Computed values

ωB97M-V//r2SCAN+rVV10 with a CCSD(T) cluster correction predicts that the reaction Si2H6(g) + H* → Si2H5* + H2(g) (exchange with a surface group; the molecule's Si atom gives one of its own H atoms to the leaving group, and takes the surface's) at a surface Si atom on Si(110) surface with H termination (1.25 nm² cell) (remark: not checked against measurements) has an E_ads of the unreacted molecule (negative = bound) of -0.28 eV, a net reaction energy including product desorption, from separated reactants to separated products of -0.25 eV, an energy of the adsorbed products relative to the separated reactants, before desorption of -0.31 eV and a product desorption energy of 0.06 eV.